Computed values

[DFT-PBE] BiSbSe2Te, 2D sheet, +3% in-plane biaxial strain: minimum optical phonon frequency ω_min at the Γ point (imaginary modes negative) = 39.13 cm⁻¹
[DFT-PBE] InGaSb2 (P3m1): minimum optical phonon frequency ω_min at the Γ point (imaginary modes negative) = 29.82 cm⁻¹
[DFT-PBE] trigonal selenium (P3_221, #154): minimum optical phonon frequency ω_min at the Γ point (imaginary modes negative) = 86.85 cm⁻¹
[SevenNet-l3i5 (machine-learned potential)] hafnium vanadium nitride HfVN2 (P4/mmm, #123): minimum optical phonon frequency ω_min at the Γ point (imaginary modes negative) = 108.4 cm⁻¹
[DFT-PBEsol] InPS4 (I-4), +0.75% biaxial strain in the (100) plane: minimum optical phonon frequency ω_min at the Γ point (imaginary modes negative) = 77.54 cm⁻¹, mean electronic dielectric constant ε∞ = 5.926, long-wavelength refractive index n∞ averaged over polarisation directions = 2.434; vs observed: unstrained InPS4 (I-4): refractive index = 2.4159 (at 643.8 nm, along c)
[SevenNet-0 (machine-learned potential)] barium silver selenide BaAg2Se2 (I4/mmm, #139): minimum optical phonon frequency ω_min at the Γ point (imaginary modes negative) = 41.63 cm⁻¹
[PET-OMAD-S (machine-learned potential)] tantalum vanadium nitride TaVN2 (P-6, #174): minimum optical phonon frequency ω_min at the Γ point (imaginary modes negative) = 161.5 cm⁻¹
[rev-vdW-DF2] HfSSe (P-3m1, #164), pressure: 4 GPa: minimum optical phonon frequency ω_min at the Γ point (imaginary modes negative) = 30.47 cm⁻¹
[SevenNet-0 (machine-learned potential)] GaAlNP (P3m1): minimum optical phonon frequency ω_min at the Γ point (imaginary modes negative) = 110.7 cm⁻¹
[DFT-PBE] Cd2AsI, sheet: minimum optical phonon frequency ω_min at the Γ point (imaginary modes negative) = 32.65 cm⁻¹
[PET-MAD-S 1.6 (machine-learned potential)] CaBe2N2 (P-3m1): minimum optical phonon frequency ω_min at the Γ point (imaginary modes negative) = 261.2 cm⁻¹
[RPBE] RuNiAl2 (P4/mmm), -0.8% uniaxial strain along [001]: minimum optical phonon frequency ω_min at the Γ point (imaginary modes negative) = 155.2 cm⁻¹
[MACE-MPA-0 (machine-learned potential)] cubic BaMoO3, (110) biaxial strain, ε = +3%: minimum optical phonon frequency ω_min at the Γ point (imaginary modes negative) = 76.02 cm⁻¹
[DFT-r2SCAN] L10 NiCu (P4/mmm, #123): minimum optical phonon frequency ω_min at the Γ point (imaginary modes negative) = 197.8 cm⁻¹
[DFT-PBEsol] beryllium zinc telluride BeZn3Te4 (P3m1, #156), under +3.6% shear between [1-100] and [0001]: minimum optical phonon frequency ω_min at the Γ point (imaginary modes negative) = 32.85 cm⁻¹
[SevenNet-0 (machine-learned potential)] yttrium rhenium ruthenium silicide YReRu2Si2 (Cmmm, #65): minimum optical phonon frequency ω_min at the Γ point (imaginary modes negative) = 51.63 cm⁻¹
[PET-OMAD-S (machine-learned potential)] hcp titanium, under uniaxial strain of +1.5% in the [0001] direction: minimum optical phonon frequency ω_min at the Γ point (imaginary modes negative) = 128.4 cm⁻¹
[DFT-PBEsol] GeBi2Te4, 2D sheet: minimum optical phonon frequency ω_min at the Γ point (imaginary modes negative) = 28.99 cm⁻¹
[DFT-PBE] chalcopyrite silver aluminum selenide (I-42d, #122), (110) biaxial strain, ε = +1.5%: minimum optical phonon frequency ω_min at the Γ point (imaginary modes negative) = 29.18 cm⁻¹
[DFT-r2SCAN] intermetallic TiW (Pm-3m, #221), under uniaxial strain of -1.2% in the [111] direction: minimum optical phonon frequency ω_min at the Γ point (imaginary modes negative) = 247.7 cm⁻¹
[MACE-MPA-0 (machine-learned potential)] Mg4HfSiO8 (F-43m, #216): minimum optical phonon frequency ω_min at the Γ point (imaginary modes negative) = 141.4 cm⁻¹
[MACE-MPA-0+D3(BJ) (machine-learned potential)] In3P2As (P63mc): minimum optical phonon frequency ω_min at the Γ point (imaginary modes negative) = 29.06 cm⁻¹
[SevenNet-l3i5 (machine-learned potential)] HfSiCSn (P3m1): minimum optical phonon frequency ω_min at the Γ point (imaginary modes negative) = 62.11 cm⁻¹
[PET-OMat-S (machine-learned potential)] marcasite-type ruthenium diantimonide (Pnnm, #58), (100) biaxial strain, ε = -0.75%: minimum optical phonon frequency ω_min at the Γ point (imaginary modes negative) = 86.19 cm⁻¹